Calculated properties

* C4H16Cl6N2Pt (Immm), -2.4% uniaxial strain along [100]: rVV10 (remark: doubtful) directional harmonic mean hole mass ⟨1/m_h*⟩⁻¹ 4.976 m₀
* RbCdBiBr₆ (P312): PBEsol Hill shear modulus 4.32 GPa, polycrystalline Young's modulus (Hill) 11.50 GPa, elastic tensor component C11 25.11 GPa, elastic tensor component C12 14.24 GPa, elastic tensor component C13 8.90 GPa